Simulation summary

Tm5Pt3 (P63/mcm) by DFT (r2SCAN) -> electrons outside the atoms per formula unit 0.04
monoclinic YC2 (C2/m) by DFT (r2SCAN) -> field gradient Vzz (Y) 3.83 ×10²¹ V/m², field gradient's asymmetry (Y) 0.01